Computed values

Compound; Symmetry; Case; Functional; Surface energy [J/m²]
LaRhAsN; P4/nmm; (100)-oriented surface, outermost layer LaRhAsN, subsurface LaRhAsN; r²SCAN; 1.2
Ni3Cu; P4/mmm; (102)-oriented surface, outermost layer Ni3Cu, subsurface Ni3Cu; r²SCAN; 2.0